Simulation summary

formula	symmetry	theory	result
InZn₂Sc	P4/mmm, tetragonal	PBEsol	stiffness matrix element C13 60.89 GPa; stiffness matrix element C33 116.8 GPa; stiffness matrix element C44 56.53 GPa; orientationally averaged unscreened plasma frequency 6.032 eV; in-plane Drude plasma frequency 5.766 eV; free-carrier plasma energy in the c direction 6.531 eV
FrRb2Ag3Bi2	R-3m	PBEsol	stiffness matrix element C13 12.42 GPa; stiffness matrix element C33 30.61 GPa; stiffness matrix element C44 11.97 GPa; νH 0.278; polycrystalline longitudinal sound velocity 2.137 km/s; polycrystalline shear wave velocity 1.185 km/s
Mo2CuRh	I4/mmm	PBEsol	stiffness matrix element C13 193.6 GPa; stiffness matrix element C33 379.1 GPa; stiffness matrix element C44 124.4 GPa; orientationally averaged unscreened plasma frequency 5.584 eV; in-plane Drude plasma frequency 5.968 eV; free-carrier plasma energy in the c direction 4.723 eV
Ga₂CuBa	R3̄m, rhombohedral	PBEsol	stiffness matrix element C13 25.26 GPa; stiffness matrix element C33 84.35 GPa; stiffness matrix element C44 23.10 GPa; orientationally averaged unscreened plasma frequency 5.078 eV; in-plane Drude plasma frequency 5.633 eV; free-carrier plasma energy in the c direction 3.731 eV